Calculated properties

PBEsol gives Sb_Sn in zeta′-Au5Sn (1 out of 4) a lattice constant a of 5.082 Å, a lattice constant c of 14.41 Å, a mean distance from the doped site to its 12 nearest neighbours of 2.952 Å and a change in volume per atom of 0.327 %. PW91 predicts that rock-salt ScSe (Fm-3m) has a density of states within about 0.2 eV of the Fermi level of 0.596 states/eV per atom and a mean Fermi velocity of 6.614 10⁵ m/s. r2SCAN predicts that B_P (next to 2 Mo and 4 Ta) in tantalum tungsten molybdenum phosphide (TaWMo2P4) (Pmm2, No. 25) (25% B-doped) has a lattice constant a of 3.157 Å, a lattice constant b of 3.207 Å, a lattice constant c of 11.08 Å, a mean distance from the doped site to its 6 nearest neighbours of 2.365 Å and a change in volume per atom of -5.180 %. PBE predicts that the (100) surface of 2H Cu3Al martensite (8.5-Å-thick slab) has a mean distance to the nearest neighbour of 2.577 Å, a distance between the film's outermost nuclei of 6.505 Å and a shortest distance between two atoms of 2.568 Å.